1. trigonal In2GaP2Bi (P3m1): PET-MAD-S 1.6 (machine-learned potential) ΔHf -0.24 eV/atom
2. Cu2InGaO4 (P-3m1), on the lattice of Cu2InAlO4: DFT (PBEsol) mean NN distance 1.879 Å, average distance from the Ga site to its 6 nearest neighbors 2.012 Å